According to PBE, the cubic CrFe₂Al(110) surface (space group Fm3̄m) (4.0 Å film) (remark: doubtful) has a work function of 4.5 eV.
According to LDA, the B1 InN(001) surface (7.0 Å film) (remark: doubtful) has a work function of 4.7 eV.
At the LDA level, a neutral W vacancy (VW) in a sheet of WTe₂ (36-atom cell) shows a work function of 4.6 eV.
According to PBEsol, a sheet of VS2 has a work function of 5.5 eV.
At the PBE level, a slab cut parallel to the (110) plane of ordered CoGa₀.₅Al₀.₅ (about 8 Å thick, with Sn for the outermost Al) shows a work function of 4.5 eV.
At the LDA level, an ultrathin sheet of ordered NbTe₀.₂₅S₀.₇₅Se shows a work function of 5.1 eV.
According to PBE, a slab cut parallel to the (111) plane of CoSi₂ (about 12 Å thick) has a work function of 5.0 eV.
According to WC, the cubic RhAl₃(111) surface (space group Pm3̄m) (11.1 Å film) has a work function of 4.4 eV.
According to WC, the B20 CoSi(001) surface (space group P2₁3) (4.4 Å film) has a work function of 4.5 eV. As measured, CoSi (P213) has a work function of 4.87 eV (polycrystal).
At the BLYP level, a (010) film of LaPt2GeSi (about 11 Å thick ({100} on the underlying tetragonal axes)) shows a work function of 3.5 eV.
At the PBEsol level, the monoclinic ordered Hf₀.₅Ti₀.₅GaAs(100) surface (space group C2) (8.9 Å film) shows a work function of 4.3 eV.
According to PBEsol, the rhombohedral Hf₂PtNiSn₂(112̄0) surface (space group R3m) (6.6 Å film) has a work function of 4.5 eV.
According to revPBE, the cubic SrSi₂(001) surface (space group P4₃32) (8.1 Å film) has a work function of 3.1 eV.
At the PBE level, the (010) surface of CuAu (space group C2/m) (13.7 Å film) shows a work function of 4.7 eV.
According to PBE, the cubic BAs(110) surface (space group F4̄3m) (5.1 Å film) has a work function of 5.5 eV.
According to PBEsol, the cubic LiAg₂Ga(110) surface (space group Fm3̄m) (6.8 Å film) has a work function of 4.2 eV.